First-principles data

Within GGA-PBEsol, tetragonal Fe₂CoPd₉ (space group P4/mmm, #123) (+2.25% shear strain between [001] and [100]) is found to have a total magnetic moment per atom of 0.98 μB/atom.
Within r²SCAN+rVV10, MgCu2Cl6 (space group C2/m) is found to have a total magnetic moment per atom of 0.22 μB/atom.
Within LDA (VWN), Fe2InSi (space group P4/mmm) (on the lattice of Fe2AlSi) is found to have a total magnetic moment per atom of 0.08 μB/atom.
orthorhombic MoMn₂B₄ (space group Immm, #71) was studied in GGA-PBEsol, where its total magnetic moment per atom equals 0.48 μB/atom.
wolframite NiWO₄ was studied in HSEsol, where its total magnetic moment per atom equals 0.33 μB/atom.
Within LC-ωPBE, trigonal RbCrSe₂O₈ (space group P3̄, #147) (on the lattice of RbCrS2O8) is found to have a total magnetic moment per atom of 0.25 μB/atom.
monoclinic Co₂NiCu (space group P2₁/m, #11) was studied in vdW-DF-cx, where its total magnetic moment per atom equals 0.90 μB/atom.
Within HSE, PtCoNi14 (space group Amm2) is found to have a total magnetic moment per atom of 0.90 μB/atom.
Within WC, hcp Ni (space group P63/mmc) is found to have a total magnetic moment per atom of 0.62 μB/atom. In experiments on Ni (fcc, Fm-3m), the saturation moment per atom is 0.6 μB.
orthorhombic Pd₆CoAl₂ (space group Fmmm, #69) (+2% biaxial strain in the (001) plane) was studied in vdW-DF-C09, where its total magnetic moment per atom equals 0.24 μB/atom.
cubic MnHg₃Se₄ (space group P4̄3m, #215) (spins alternating (111) planes) was studied in GGA-PBEsol, where its total magnetic moment per atom equals 0.00 μB/atom.
tetragonal Pu₂Rh₂In (space group P4/mbm, #127) was studied in HISS, where its total magnetic moment per atom equals 2.05 μB/atom.
tetragonal Ni₈Li (space group I4/mmm, #139) was studied in r²SCAN, where its total magnetic moment per atom equals 0.60 μB/atom.
Within GGA-PBEsol, tetragonal MnNi₆Ga (space group P4/mmm, #123) is found to have a total magnetic moment per atom of 0.63 μB/atom.
Within r²SCAN+SOC, AgSmSe2 (space group R-3m) is found to have a total magnetic moment per atom of 1.26 μB/atom.
trigonal W₃VS₆Se₂ (space group P3m1, #156) was studied in LDA, where its total magnetic moment per atom equals 0.04 μB/atom.